Calculated properties

melt-quenched amorphous Fe83P12Co5; r²SCAN (remark: a learned potential made the glass; this method failed its lab check); vibrational thermal conductivity at 300 K 0.89 W/(m K)